Simulation summary

At the QSGW level, TiCsO6Cl in P312 shows a calculated VBM–CBM gap of 4.7 eV.
According to PBEsol, Cd2SrRbKS4 in Cm has a mean electronic dielectric constant ε∞ of 4.581 and a direction-averaged n(0) of 2.140.
According to PBEsol, TlAuBa2O4 in P4/mmm has a DOS near EF (about ±0.2 eV) of 0.041 states/eV per atom.
At the PET-MAD-S 1.6 (machine-learned potential) level, RuV2Ti in F-43m shows a bulk modulus B of 166 GPa.